Calculated properties

Q: What does PET-OMAD-S (machine-learned potential) give for Ca₄Mg (I4/m)?
A: The bulk modulus is 20 GPa.

Task: estimate the GGA-PBEsol result for Cd₂MgSTe₂ (Cm).
Answer: bulk modulus 45 GPa